Computed values

CCHC(C)CHCCHC* → CHCCHC(C)CHC* + C* on Ru(101̄1) by r²SCAN+rVV10//rev-vdW-DF2 (remark: not checked against measurements) → reaction energy E_rxn, non-interacting separate adsorbates -0.34 eV
reaction MoCp(CO)2(NO)* + O* → Mo(cyclo[CCHCHCHCH])(CO)2(NO)* + OH* on Mo(110) by optB88-vdW//rev-vdW-DF2 (remark: this method puts whole depositions too far uphill; a ligand is bound by another atom than usual) → reaction energy E_rxn, non-interacting separate adsorbates 1.01 eV
methylated amorphous SiO2 (a model of SiOCH), with 2.8 Si-CH3 and 1.4 OH per nm², reaction [CHO2]* + Ru(EtCp)2 → EtCp* + [CHO2]Ru(EtCp) (Ru(EtCp)2 = bis(ethylcyclopentadienyl)ruthenium) at a full inhibitor layer of HCOOH (bound by HCOOH + OH* → CHO2* + H2O; 1.4 per nm²), 1.45 nm² cell by HSE06-D3(BJ)//r²SCAN+rVV10 (remark: not checked against measurements; one patch of a glass that a learned potential made; the slab may have a lower form) → reaction energy before product desorption, relative to the separated reactants 1.87 eV, reaction energy between isolated reactants and isolated products 2.67 eV